DFT results

GLLB-SC predicts that trigonal ordered Ge0.25Si0.75 (#156) has a theoretical band gap of 0.74 eV. DFT-r2SCAN predicts that Y6Sc4InGaN12 (C2/m) has a mean distance from In to its 6 nearest neighbours of 2.431 Å and a mean distance from Ga to its 6 nearest neighbours of 2.350 Å.